When C diffusion along the coincidence interface of Ru(0001) with N-terminated WC-type TaN(0001) (16:13 heterointerface supercell, azimuthal angle 13.9°, misfit strain of 2.2% and 2.2% accommodated in TaN) is calculated with GGA-PBEsol (remark: the same calculation in r2SCAN missed its lab check; an idealized interface), the substitutional carbon energy relative to the most stable carbon state there is 0.69 eV and the energy of the C interstitial relative to the lowest-energy C configuration there is 0.00 eV.
When C diffusion along the coincidence interface of Ir(111) with two sheets of graphene (matched at 13:16 surface cells, rotated by 13.9°, graphene strained by -0.5% and -0.5%) is calculated with RPBE+D4 (remark: the same calculation in r2SCAN missed its lab check; an idealized interface), the substitutional carbon energy relative to the most stable carbon state there is 2.63 eV and the energy of the C interstitial relative to the lowest-energy C configuration there is 0.00 eV.